[DFT (r2SCAN)] Ge2S3Se, freestanding sheet (remark: doubtful): electron affinity = 5.64 eV
[DFT (PBEsol)] GaAsP2, freestanding sheet (remark: doubtful): electron affinity = 5.14 eV
[DFT (LDA)] SnPtSe4, freestanding sheet, +2% biaxial strain in its plane: electron affinity = 4.91 eV
[DFT (r2SCAN)] Sb2Ge3O9, sheet, +1% uniaxial strain in its plane, at right angles to a shortest lattice vector: electron affinity = 2.02 eV
[PW91] TiSnS4, freestanding sheet, on the lattice of ZrSnS4: electron affinity = 6.41 eV
[DFT (PBE)] ZrTiSn2S8, freestanding sheet: electron affinity = 5.78 eV
[RPBE] WMoS4, freestanding sheet, +0.75% biaxial strain in its plane: electron affinity = 4.05 eV
[hybrid DFT (HSE06)] ScSbSeTe2, freestanding sheet (remark: doubtful): electron affinity = 4.47 eV